Cd2Zn8Se3S5Te2 (space group C2) was studied in r2SCAN, where its hole conductivity effective mass (directional harmonic mean) equals 0.513 m0 and its ΔE_mix vs. Imm2 CdZn4Se4Te and Imm2 CdZn4S4Te equals 6.635 meV per atom.
HfTi3Ni4Ga2Bi2 (space group C2) was studied in PBEsol, where its hole conductivity effective mass (directional harmonic mean) equals 0.904 m0 and its ΔE_mix vs. I-42d Hf2Ni2GaBi and I-42d Ti2Ni2GaBi equals 7.145 meV per atom.
K2MgSnTe4 (potassium magnesium tin telluride) (space group I-42m) was studied in HLE17, where its hole conductivity effective mass (directional harmonic mean) equals 0.817 m0.
Ca2SnS3O (space group Pmc21) was studied in GAM, where its hole conductivity effective mass (directional harmonic mean) equals 0.861 m0.
Ba8CaSe3Te6 (space group P31m) was studied in rev-vdW-DF2, where its hole conductivity effective mass (directional harmonic mean) equals 0.331 m0.
BaIn2O4 (space group Fd-3m) was studied in r2SCAN (remark: doubtful), where its hole conductivity effective mass (directional harmonic mean) equals 4.242 m0.
Pb4SnSe2Te3 (space group Cm) was studied in r2SCAN, where its hole conductivity effective mass (directional harmonic mean) equals 0.182 m0.
Within PBEsol, Rb2Al2Se3S (space group P1) is found to have a hole conductivity effective mass (directional harmonic mean) of 1.235 m0, a G_H of 7.79 GPa, a VRH-averaged elastic modulus E of 20.04 GPa, a maximum phonon frequency at Γ (simulation cell) of 474.9 1/cm, a median photon energy of the optical transitions of 6.277 eV and a ΔE_mix vs. C2/c RbAlS2 and C2/c RbAlSe2 of 1.868 meV per atom.
Within BLYP, Li3PTe4 (space group Pmn21) is found to have a hole conductivity effective mass (directional harmonic mean) of 0.945 m0.
TaVMo2O11 (tantalum vanadium molybdenum oxide) (space group R3m) was studied in rev-vdW-DF2 (remark: doubtful), where its hole conductivity effective mass (directional harmonic mean) equals 2.542 m0.
Within rev-vdW-DF2, CaMgP2Te3Se3 (space group P1) (remark: doubtful) is found to have a hole conductivity effective mass (directional harmonic mean) of 0.750 m0.
A 2D form of Au2BrI (space group P42cm) (number of layers: 1) was studied in optB88-vdW, where its hole conductivity effective mass (directional harmonic mean) equals 0.505 m0.
Within HSE06, Zn2PCl (space group I-42d) is found to have a hole conductivity effective mass (directional harmonic mean) of 0.920 m0.
Within r2SCAN+D3(BJ), a sheet of HfZrS3Se (space group C2/m) (3 layers) is found to have a hole conductivity effective mass (directional harmonic mean) of 0.248 m0.
RbTlI2 (space group R-3m) was studied in PBEsol (remark: doubtful: it relaxed to a cell whose proportions differ from the given one's by over 8%), where its hole conductivity effective mass (directional harmonic mean) equals 1.253 m0, its G_H equals 5.96 GPa, its VRH-averaged elastic modulus E equals 15.70 GPa, its isotropic Poisson ratio (VRH) equals 0.316, its longitudinal wave velocity of the polycrystalline aggregate equals 2.096 km s⁻¹ and its shear sound speed (polycrystalline) equals 1.087 km s⁻¹.
A 2D form of KPb2C2O6F (space group P63/mmc) (2 layers thick) was studied in vdW-DF-C09, where its hole conductivity effective mass (directional harmonic mean) equals 1.802 m0.
Cd4ZnS4Te (space group I-4m2) was studied in BEEF-vdW, where its hole conductivity effective mass (directional harmonic mean) equals 0.557 m0.
YTlGeBr6 (space group P312) was studied in mBEEF, where its hole conductivity effective mass (directional harmonic mean) equals 2.232 m0.
Within mBJ, Cs2Mg2Zn6AsP5 (space group Fmm2) is found to have a hole conductivity effective mass (directional harmonic mean) of 0.580 m0.
Within PBEsol, AgAlSSe (space group Cc) is found to have a hole conductivity effective mass (directional harmonic mean) of 0.445 m0, a G_H of 19.49 GPa, a VRH-averaged elastic modulus E of 53.20 GPa, a maximum phonon frequency at Γ (simulation cell) of 426.5 1/cm, an isotropic Poisson ratio (VRH) of 0.365 and a longitudinal wave velocity of the polycrystalline aggregate of 4.471 km s⁻¹.
Be4SbAsN6 (space group Cm) was studied in GLLB-SC, where its hole conductivity effective mass (directional harmonic mean) equals 0.752 m0.
Within r2SCAN, SrCaIn2Al2Te5Se3 (space group P1) (remark: doubtful) is found to have a hole conductivity effective mass (directional harmonic mean) of 0.677 m0.
PbGe2Se2Te (space group Cm) was studied in PBEsol (remark: doubtful), where its hole conductivity effective mass (directional harmonic mean) equals 0.198 m0.
Within AM05, Rb2KOCl (space group Cmcm) is found to have a hole conductivity effective mass (directional harmonic mean) of 3.889 m0.
Within PBEsol+D3(BJ), SrCaGe (space group F-43m) is found to have a hole conductivity effective mass (directional harmonic mean) of 0.572 m0.
A sheet of NdBr3 (space group Cmcm) (2 layers) was studied in r2SCAN+D3(BJ), where its hole conductivity effective mass (directional harmonic mean) equals 0.508 m0 and its largest atomic spin magnetic moment equals 3.043 μB.
Within r2SCAN, SrCaTe4 (strontium calcium telluride) (space group P4/nbm) is found to have a hole conductivity effective mass (directional harmonic mean) of 0.341 m0.
Within GLLB-SC, Zn4TeSe3 (space group R-3m) is found to have a hole conductivity effective mass (directional harmonic mean) of 0.410 m0.
La4Cs4SeS3Te4 (space group R3m) was studied in r2SCAN+D4, where its hole conductivity effective mass (directional harmonic mean) equals 0.654 m0 and its ΔE_mix vs. R3m LaCsSeTe and R3m LaCsSTe equals 1.181 meV per atom.
B4P3N (space group Imm2) was studied in M06-SX, where its hole conductivity effective mass (directional harmonic mean) equals 0.335 m0.
C3N2H4I (space group C2/m) was studied in rVV10 (remark: doubtful), where its hole conductivity effective mass (directional harmonic mean) equals 2.943 m0.
Within vdW-DF3-opt1, BeZn3SeTe3 (space group Cm) is found to have a hole conductivity effective mass (directional harmonic mean) of 0.278 m0.